| Compound | Case | Functional | Remark | Result |
|---|---|---|---|---|
| gas-phase dissociation SiF2(NHtBu) → SiF2 + NHtBu | - | PBE0-D3(BJ)//ωB97X-D3(BJ) | not checked against measurements | bond cleavage energy at 0 K 2.43 eV |
| reconstructed clean β-Si3N4(0001) surface after replacement of 2.7 N atoms per nm² with 3 Cl each | 1.50 nm² supercell | r²SCAN+rVV10 | a rebuilt layer, which a real surface needn't reach | ⟨q_Bader⟩ before modification, surface Si sites taking up 1 added Cl 3.10 e; final-state mean Bader charge of surface silicon bonded to 1 added Cl 3.17 e; starting mean length of the surviving Si–N back bonds at surface Si to which 1 added Cl will be bonded 1.772 Å; average length of the unbroken Si–N back bonds after surface modification, for surface Si atoms with 1 added Cl attached 1.722 Å |